We ran r2SCAN+rVV10 on a single Bi adatom on Ta(110) and found that its shortest interatomic distance to Ta at the top of the lowest hopping barrier is 2.85 Å, its hTS of the easiest hop (zero at the clean surface's outermost atom) is 2.34 Å, its Bader charge at the saddle point of the lowest-barrier hop is -0.48 e and its abs(μ_spin) on the adatom (Hirshfeld, easiest-hop saddle) is 0.00 μB.